DFT-r2SCAN gives the (001) orthorhombic MoTa surface (Pmmm, #47) (11.4 Å thick) a mean distance to the nearest neighbour of 2.723 Å, a distance between the film's outermost nuclei of 9.206 Å and a shortest distance between two atoms of 2.662 Å.

DFT-r2SCAN gives the (10-10) hexagonal AsCoNi surface (P-62m, #189) (15.6 Å thick) a density of states within about 0.2 eV of the Fermi level of 0.771 states/eV per atom.

DFT-HSE06 gives tetragonal CSi5Sn2 (I-4, #82) a volume of 20 Å³ per atom.

DFT-HSE06 predicts that Cd2Si2PAs3 (C2) has a calculated widest gap near the Fermi level of 1.755 eV and a calculated gap between filled and empty levels of 1.755 eV.

DFT-r2SCAN predicts that a neutral Ta monovacancy (next to 12 Co, 2 Nb and 2 Ta) in tetragonal Co8NbTa3 (P-4m2, #115) (periodic cell with 24 atoms) has a mean outward shift of the defect site's first shell of neighbours of -0.050 Å and a largest shift of a host atom of 0.199 Å.

DFT-PBEsol gives the (100) tetragonal CuIn5 surface (I4/mcm, #140) (7.0 Å thick) a density of states within about 0.2 eV of the Fermi level of 0.555 states/eV per atom.

DFT-r2SCAN predicts that the (100) ThCr2Si2-type Co2Si2Sr surface (3.9 Å thick) has a work function of 3.5 eV.

PET-MAD-S 1.6 (machine-learned potential) gives trigonal Ga2Pb7 (P-31m, #162) a bulk modulus of 43 GPa.

vdW-DF-cx predicts that Se incorporated on the O sublattice in pyrite iridium oxide (site fraction 1/16) (remark: doubtful: it includes the strain energy of another functional's geometry) has a substitution energy of 3.6 eV.

MS-PBEl gives the (10-10) rhombohedral O2PdRh surface (R-3m, #166) (4.4 Å thick) (remark: doubtful: it includes the strain energy of another functional's geometry) a surface energy of 1.2 J/m².

optB88-vdW predicts that Zn incorporated on the Cu sublattice in tetragonal CuF6K2Ni (I4/mmm, #139) (site fraction 1/4) (remark: doubtful: it includes the strain energy of another functional's geometry) has a substitution energy of -2.3 eV.

DFT-r2SCAN gives the (100) tetragonal BaInPdSn2 surface (I4mm, #107) (7.3 Å thick) (remark: doubtful) a density of states within about 0.2 eV of the Fermi level of 0.496 states/eV per atom.

r²SCAN+rVV10 predicts that orthorhombic BrCl3W (Immm, #71) has a volume of 24 Å³ per atom.

DFT-r2SCAN predicts that Ga incorporated on the Al sublattice (5-fold site) in orthorhombic AgAl2LaPd (Cmme, #67) (site fraction 1/12) has a substitution energy of 0.0 eV.

DFT-PBEsol predicts that Mg2ZrPt3 (P-3m1) has a density of states within about 0.4 eV of the Fermi level of 0.489 states/eV per atom.

DFT (LDA) predicts that the (100) orthorhombic TiV5 surface (Cmmm, #65) (6.5 Å thick) (remark: doubtful: it includes the strain energy of another functional's geometry) has a surface energy of 2.5 J/m².

r²SCAN+rVV10 gives Pd incorporated on the Co sublattice in a sheet of cobalt dioxide (CoO2) (site fraction 1/12) a substitution energy of 1.9 eV.

DFT-HSE06 predicts that Zr incorporated on the Ti sublattice in orthorhombic PdPtTi (Pnma, #62) (site fraction 1/8) has a density of states within about 0.4 eV of the Fermi level of 0.420 states/eV per atom.

DFT-r2SCAN gives cubic Fe7Rh (Im-3m, #229) a density of states within about 0.4 eV of the Fermi level of 0.648 states/eV per atom, a spin polarisation near the Fermi level of -58.28 % and a largest spin moment on one atom of 2.943 μB.

OFR2 predicts that Ti incorporated on the Y sublattice in trigonal PtScY (P31m, #157) (site fraction 1/9) has a density of states within about 0.4 eV of the Fermi level of 0.966 states/eV per atom.

PET-MAD-S 1.6 (machine-learned potential) gives rhombohedral zinc hexafluorotitanate (ZnTiF6) (R-3, #148) a volume of 13 Å³ per atom.

DFT-HSE06 gives Pb incorporated on the Al sublattice (next to 2 As and 2 Sb) in orthorhombic Al4AsPSb2 (Amm2, #38) (site fraction 1/24) a calculated widest gap near the Fermi level of 0.855 eV and a calculated gap between filled and empty levels of 0.000 eV.

r²SCAN+SOC gives the (110) surface of MgIrCoAl (F-43m) (4.2 Å film) (remark: doubtful: it includes the strain energy of another functional's geometry) a surface energy of 1.6 J/m².

DFT-HSE06 gives a neutral Zn antisite on the Co site in monoclinic Co2YZn10 (C2/m, #12) (periodic cell with 26 atoms) a density of states within about 0.4 eV of the Fermi level of 0.269 states/eV per atom, a spin polarisation near the Fermi level of -8.80 %, a net spin moment of the cell of 5.698 μB and a largest spin moment on one atom of 1.908 μB.